First-principles data

At the DFT (r2SCAN) level, orthorhombic Zn4CdS3Se2 (Immm, No. 71) shows an electronic density of states near the Fermi level (within about 0.4 eV) of 0.209 states/eV per atom. At the hybrid DFT (HSE06) level, Al at the Ga position in orthorhombic BiGaO3 (Pcca, No. 54) (doped with 12.5% aluminum) shows a unit cell dimension a of 5.429 Å, a cell parameter along the b axis of 5.113 Å, a cell length c of 10.04 Å, an average distance from the dopant site to its 4 nearest neighbors of 1.787 Å and a ΔV/V (per-atom volumes) of -0.577 %. At the MS-PBEl level, a neutral Hf antisite on the Nb site in trigonal HfTa2NbN4 (P3m1, No. 156) (pure-element reservoirs, 32-atom supercell) (remark: doubtful: it includes the strain energy of another functional's geometry) shows a formation energy E_f of -1.26 eV. At the optB88-vdW level, the (001) surface of tetragonal Au6CuIn2 (P42/mnm, No. 136) (4.0 Å thick film) (remark: doubtful) shows an electronic density of states near the Fermi level (within about 0.2 eV) of 0.456 states/eV per atom. According to DFT-PBEsol, the (100) surface of monoclinic PdTe5 (P2/m, No. 10) (10.2 Å thick film) has a calculated E_gap of 0.00 eV. According to HISS, the (010) surface of monoclinic Y2Hf2N3 (C2/m, No. 12) (5.0 Å thick film) has a calculated E_gap of 0.00 eV. At the DFT (r2SCAN) level, a (100) film of SrPtAuSn2 (about 9 Å thick (on the ordered crystal's own axes), with Pb for the outermost Sn) shows an electron work function of 3.83 eV. At the MACE-MPA-0+D3(BJ) (machine-learned potential) level, Se at the As position in orthorhombic Al3BP3As (Pmm2, No. 25) (substitution level 1/4) shows an energy of substitution of -0.68 eV. At the DFT (r2SCAN) level, tetragonal SrRu2Ge2 (I4/mmm, No. 139) shows a mean atomic volume of 19.3 Å3/atom. According to MS1, ZnCd3Si4As8 (C2) (remark: doubtful: it includes the strain energy of another functional's geometry) has a ΔE_f of -0.13 eV per atom. At the TASK level, the (11-20) surface of Ca4MgTe5 (R-3m) (6.6 Å film) shows an electron affinity (EA) of 1.79 eV. At the optB88-vdW level, a (100) film of NbPt6Ni2 (about 11 Å thick (on the ordered crystal's own axes), with Ir for the outermost Pt) shows an electronic density of states near the Fermi level (within about 0.2 eV) of 1.114 states/eV per atom. According to r²SCAN+D3(BJ), the neutral Ag vacancy (site 3 of 3) in tetragonal Ag5Al (P4/mmm, No. 123) (periodic cell with 24 atoms) has an electronic density of states near the Fermi level (within about 0.4 eV) of 0.285 states/eV per atom. At the revTPSS level, monoclinic germanium carbide (P2/m, No. 10) shows a calculated E_gap of 0.33 eV. At the hybrid DFT (HSE06) level, Ag substituting for Au (site 2 of 2) in Au3O4 (P21/c) (1 in 12) shows an electronic density of states near the Fermi level (within about 0.4 eV) of 0.197 states/eV per atom. According to r²SCAN+SOC, the (10-10) surface of PdPtGe (P63mc) (14.2 Å film) has an electron work function of 4.77 eV. According to DFT-PBEsol, the (11-20) surface of rhombohedral SrCoGe2 (R-3m, No. 166) (6.0 Å thick film) (remark: doubtful) has a near-E_F spin polarization of -24.95 % and a maximum atom-resolved spin moment of 0.535 μB. According to EAM (force field), TiAgAl2 (I-4m2) (remark: doubtful: it relaxed to a cell whose proportions differ from the given one's by over 8%) has a polycrystalline shear modulus in the Voigt-Reuss-Hill approximation of 20.32 GPa, an E_Hill of 56.29 GPa, an elastic stiffness constant C11 of 97.55 GPa, an elastic stiffness constant C12 of 76.08 GPa, an elastic stiffness constant C13 of 72.95 GPa and an elastic stiffness constant C33 of 96.00 GPa. At the rVV10 level, a 2D slab of trigonal TaFeTe2 (P3m1, No. 156) (thickness of 3 layers) shows an energy of cleavage of 0.48 J/m². According to DFT (r2SCAN), Cd at the Si position in β-silicon nitride (P63/m, No. 176) (substitution level 1/18) has a unit cell dimension a of 7.657 Å, a cell length c of 2.945 Å, an average distance from the dopant site to its 4 nearest neighbors of 2.076 Å and a ΔV/V (per-atom volumes) of 3.628 %. According to PET-OMat-S (machine-learned potential), orthorhombic TaSi2C3 (Cmc21, No. 36) has a polycrystalline shear modulus in the Voigt-Reuss-Hill approximation of 99.73 GPa, an E_Hill of 257.4 GPa, a Poisson's ratio from the Hill-averaged bulk and shear moduli of 0.291, a polycrystalline longitudinal sound velocity of 7.154 km s⁻¹, a polycrystalline transverse sound velocity of 3.886 km s⁻¹ and a Debye temperature (elastic) of 572.7 K. According to EAM (force field), monoclinic Co2Pt (C2/m, No. 12) has a mean atomic volume of 12.2 Å3/atom. At the PET-OMAD-S (machine-learned potential) level, orthorhombic ZrPt6Zn5 (Cmmm, No. 65) shows a bulk elastic modulus of 184 GPa. According to DFT (r2SCAN), Br at the S position (site 1 of 2) in triclinic Zr6B2CS3 (P-1, No. 2) (substitution level 1/9) has a unit cell dimension a of 3.509 Å, a cell parameter along the b axis of 7.364 Å, a cell length c of 8.160 Å, an average distance from the dopant site to its 6 nearest neighbors of 2.832 Å and a ΔV/V (per-atom volumes) of 1.297 %.